{"compound": "Rh2Pd3", "system": "(0001) slab, t_film ≈ 11 Å, surface ∥ parent {111}_cubic, outermost Rh → Co", "method": "HISS", "density of states within about 0.2 eV of the Fermi level [states/eV per atom]": 0.431, "spin polarisation near the Fermi level [%]": -49.23, "largest spin moment on one atom [μB]": 2.384}
{"compound": "tetragonal Pt4AuCu(110) surface", "space_group": "P4/mmm", "system": "7.8 Å thick", "method": "vdW-DF3-opt1", "density of states within about 0.2 eV of the Fermi level [states/eV per atom]": 1.199}
{"compound": "TiTaMoRh", "space_group": "F-43m", "system": "(110) surface, 6.6 Å film", "method": "MGGAC", "density of states within about 0.2 eV of the Fermi level [states/eV per atom]": 0.766}
{"compound": "tetragonal Ru2RhAl3(110) surface", "space_group": "P4/mmm", "system": "6.3 Å thick", "method": "HISS+SOC", "density of states within about 0.2 eV of the Fermi level [states/eV per atom]": 0.288}
{"compound": "ScAuAg", "space_group": "I4mm", "system": "(110) surface, 5.0 Å film", "method": "PBEsol", "density of states within about 0.2 eV of the Fermi level [states/eV per atom]": 0.878}
{"compound": "orthorhombic VCr(110) surface", "space_group": "Imma", "system": "9.4 Å thick", "method": "vdW-DF-cx", "density of states within about 0.2 eV of the Fermi level [states/eV per atom]": 1.057}
{"compound": "Sr2NiCu", "space_group": "R3m", "system": "(11-20) surface, 4.2 Å film", "method": "PBEsol", "density of states within about 0.2 eV of the Fermi level [states/eV per atom]": 0.788}
{"compound": "tetragonal SrPdAl3(100) surface", "space_group": "I4mm", "system": "6.5 Å thick", "method": "HSEsol", "remark": "doubtful", "density of states within about 0.2 eV of the Fermi level [states/eV per atom]": 0.375}
{"compound": "ScZrIn", "space_group": "I4mm", "system": "(100) surface, 8.2 Å film", "method": "vdW-DF2", "density of states within about 0.2 eV of the Fermi level [states/eV per atom]": 1.247}
{"compound": "monoclinic ordered PtSe1.4Te0.6", "space_group": "Cm", "system": "two-dimensional structure, 2L", "method": "rVV10", "density of states within about 0.2 eV of the Fermi level [states/eV per atom]": 0.236}
{"compound": "CoNi3Cu2", "space_group": "P4mm", "system": "(110) surface, 5.2 Å film", "method": "HSE06", "remark": "doubtful", "density of states within about 0.2 eV of the Fermi level [states/eV per atom]": 0.252, "spin polarisation near the Fermi level [%]": -3.61}
{"compound": "Ca5Ag4Zn", "system": "(101) slab, approximately 7 Å thick, {510} in cubic notation", "method": "r2SCAN", "density of states within about 0.2 eV of the Fermi level [states/eV per atom]": 0.601}
{"compound": "monoclinic Mg5Pd6Sn(001) surface", "space_group": "P2/m", "system": "6.6 Å thick", "method": "r2SCAN", "density of states within about 0.2 eV of the Fermi level [states/eV per atom]": 0.443}
{"compound": "rhombohedral IrCo3Ni(11-20) surface", "space_group": "R3m", "system": "6.4 Å thick", "method": "PBEsol", "density of states within about 0.2 eV of the Fermi level [states/eV per atom]": 1.321, "spin polarisation near the Fermi level [%]": -38.33, "largest spin moment on one atom [μB]": 1.910}
{"compound": "orthorhombic Ru5AuGa6(001) surface", "space_group": "Immm", "system": "19.1 Å thick", "method": "r2SCAN+rVV10+SOC", "density of states within about 0.2 eV of the Fermi level [states/eV per atom]": 0.502}
{"compound": "monoclinic ordered InAs0.25Sb0.75(010) surface", "space_group": "C2/m", "system": "4.2 Å thick", "method": "r2SCAN+D3(BJ)-ATM", "remark": "doubtful", "density of states within about 0.2 eV of the Fermi level [states/eV per atom]": 0.308}